Calculated properties

- C out-diffusion at the Ru(10-11) surface, 1.5 C atoms/nm², from its most stable site 2.15 to 4.3 Å deep to that up to 2.15 Å deep: r²SCAN+rVV10 + harmonic transition-state theory on rescaled rev-vdW-DF2 geometries and vibrations (remark: the same calculation in rev-vdW-DF2 missed its lab check) log10 of the rate constant in s⁻¹ (200 °C) -4.6, log10 of the rate constant in s⁻¹ (300 °C) -1.5, log10 of the rate constant in s⁻¹ (400 °C) 0.7
- zinc-blende indium phosphide, In-on-P antisite, charge +4: r²SCAN Bader charge of P (mean over 3 atoms 5.0 Å from the defect's centre) -0.80 e
- reaction ScCp2Cl* → ScCp2* + Cl* on Al/Sc-terminated Al3Sc(111) precovered with 2.5 (Cp) per nm², 2.03 nm² cell: rev-vdW-DF2 (remark: this method missed its lab check on clean surfaces' barriers; the surface itself rearranges; any barrier to entering the layer is left out) energy of the transition state relative to the gas-phase reactant -0.16 eV
- In-Ga-O in the amorphous phase (In:Ga at. ratio 1:2), O atom (bonded to 1 In and 2 Ga; 3.46 Å from the defect) at an O vacancy holding two H (charge +2; as one H on metal and a hydroxyl; the missing O was bonded to 3 Ga; nearest metals Ga at 1.8 Å, Ga at 2.3 Å, Ga at 2.7 Å, Ga at 3.0 Å and Ga at 3.0 Å): r²SCAN (remark: not checked against measurements; a learned potential made the glass; without the cell's charged background, about 0.2 eV higher per unit of positive charge; with the core hole its sign may differ) initial-state O 1s binding-energy shift (relative to its element's mean in the defect-free film) -0.19 eV, initial-state O 1s binding-energy shift (relative to the same atom without the defect) -0.07 eV